Calculated properties

Within PBEsol on HSE06 geometries, an O vacancy with added 2 H (charge 0; 0.7 Å into the amorphous Al2O3 from the interface at the Ga face (0001) of GaN; nearest its centre are H at 0.9 Å, H at 1.4 Å and Ga at 1.6 Å) in a stack of Al2O3-covered GaN(0001) (remark: atoms' shifts narrowly missed their lab check; one small model of the interface; the glass has partly ordered) is found to have an initial-state N 1s BE with the defect minus that without it, for one atom 2.9 Å from the defect center of -0.03 eV, an initial-state ΔBE(O 1s) due to the defect (single atom, lower ΔBE of 2 site types 2.9 Å from defect center) of -0.46 eV, a defect-induced initial-state O 1s binding-energy shift for one atom 2.9 Å from the defect center (higher-valued of 2 site types at that distance) of 0.08 eV, an initial-state Ga 2p BE with the defect minus that without it, for one atom 3.0 Å from the defect center of -0.13 eV, an initial-state Al 2p BE with the defect minus that without it, for one atom 3.2 Å from the defect center of -0.17 eV and an initial-state N 1s BE with the defect minus that without it, for one atom 3.2 Å from the defect center of -0.11 eV.